{"compound": "amorphous InGaZnO4 with a low mass density of 5.24 g cm⁻³", "system": "O atom (bonded to 2 In and 2 Zn at 2.01 to 2.25 Å), quenched structure 1, no defects", "method": "r²SCAN", "remark": "such values missed their lab check; a learned potential made the glass", "C_Q(¹⁷O) [MHz]": -3.23, "quadrupole asymmetry parameter η": 0.69}